Calculated properties

* Ir2CoAl3 [C2/m], +2.4% uniaxial strain along [010]: r2SCAN net moment 0.11 μB/atom